Simulation summary

compound, space group, system, method, density of states N(E) averaged over approximately EF ± 0.2 eV [states/eV per atom]
aluminium (Al), R-3m, "(10-10) slab, 10.7 Å thick film", SCAN+rVV10, 0.425